First-principles data

Calculations on UHf3N4(01-15) surface [No. 166] with r²SCAN yield an E_vac − E_F of 2.68 eV.
With HSE06, we obtain for YBi2O4Br [No. 123] a calculated electronic band gap of 2.29 eV.
Calculations on the (0001) surface of TiAuAl [P63/mmc] with r²SCAN+rVV10 yield a surface energy of 1.72 J/m2.
Calculations on SrCaYRuO6 [No. 4] with r²SCAN yield an OER overpotential of 0.54 V, a ΔG(OH* → O*) of 1.44 eV, a Gibbs free energy of OH adsorption of 0.53 eV and an absolute deviation of ΔG_O − ΔG_OH from 1.6 eV of 0.16 eV.